{"formula": "MnMoZr(021) slab", "sg": "Cmcm", "xc": "r2SCAN meta-GGA", "work function [eV]": 3.85}
{"formula": "MgRuSb(001) slab", "sg": "P4/nmm", "xc": "r²SCAN+rVV10", "work function [eV]": 3.30}
{"formula": "CrGe", "sg": "P213", "case": "(201) surface", "xc": "r2SCAN meta-GGA", "work function [eV]": 4.48}
{"formula": "La4O4Sb3(103) slab", "sg": "I4/mmm", "xc": "r²SCAN+rVV10", "work function [eV]": 3.54}